As measured, Ba2NbO6Y (Fm-3m) has a density of 6.11 g/cm³. At the r2SCAN meta-GGA level, double perovskite Ba2NbO6Y shows a density of 6.06 g/cm³, an energy above competing phases of -68 meV/atom and a cohesive energy of 6.56 eV/atom. In the lab, CdI2 (P-3m1) shows a density of 5.67 g/cm³ (α (C6)). According to r2SCAN+D4, 2H-CdI2 (P-3m1, no. 164) has a density of 5.53 g/cm³ and an energy above competing phases of -80 meV/atom. Measurements on TeO2 (P41212) find a cohesive energy of 241.8 kcal/mol. Measurements on TeO2 (paratellurite, P41212) find a density of 6 g/cm³ (293 K). According to r2SCAN+rVV10, TeO2 (P212121) has a density of 5.84 g/cm³, an energy above competing phases of -60 meV/atom and a cohesive energy of 3.85 eV/atom. According to r2SCAN meta-GGA, tetragonal BaP2Ru2 (I4/mmm, no. 139) has a density of 6.69 g/cm³, an energy above competing phases of -240 meV/atom, a cohesive energy of 5.36 eV/atom and a states at Fermi level of 0.32 per eV per atom. At the r2SCAN+rVV10 level, L-FOSb shows a density of 4.82 g/cm³ and a cohesive energy of 4.09 eV/atom. At the DFT (PBEsol) level, rhombohedral Br3GeNa (R3c, no. 161) shows a density of 3.73 g/cm³. At the r2SCAN+rVV10 level, orthorhombic F2O2W (Fmm2, no. 42) shows a density of 6.78 g/cm³, an energy above competing phases of -21 meV/atom and a cohesive energy of 5.82 eV/atom. According to r2SCAN meta-GGA, tetragonal H4Hf17Pd17Sn16 (I-4, no. 82) has a density of 10.43 g/cm³, an energy above competing phases of 50 meV/atom and a cohesive energy of 5.12 eV/atom. According to r2SCAN+rVV10, trigonal ordered Na0.25Li0.75I (P3m1, no. 156) has a density of 3.49 g/cm³, an energy above competing phases of 26 meV/atom and a cohesive energy of 2.84 eV/atom. According to DFT (PBEsol), trigonal CuInPtSn (P3m1, no. 156) has a density of 10.65 g/cm³ and a states at Fermi level of 0.47 per eV per atom. According to r2SCAN+rVV10, trigonal AgMgNaTe2 (P3m1, no. 156) has a density of 4.90 g/cm³, an energy above competing phases of 7 meV/atom and a cohesive energy of 3.01 eV/atom. According to r2SCAN meta-GGA, tetragonal Cl4Na2Pd (I4/m, no. 87) (no spin) has a density of 2.84 g/cm³. According to r2SCAN+rVV10, orthorhombic LaNaSe4Sn (Pmc21, no. 26) has a density of 5.31 g/cm³, an energy above competing phases of 56 meV/atom and a cohesive energy of 4.11 eV/atom. At the r2SCAN meta-GGA level, orthorhombic B2Be2W3 (Immm, no. 71) shows a density of 13.85 g/cm³, an energy above competing phases of 51 meV/atom, a cohesive energy of 6.58 eV/atom and a states at Fermi level of 0.26 per eV per atom. According to r2SCAN+rVV10, ThTaN3 (Pnma) has a density of 11.61 g/cm³, an energy above competing phases of -196 meV/atom and a cohesive energy of 7.60 eV/atom. According to DFT (PBEsol), orthorhombic H3Li2Rh (Immm, no. 71) has a density of 4.34 g/cm³ and a states at Fermi level of 0.14 per eV per atom.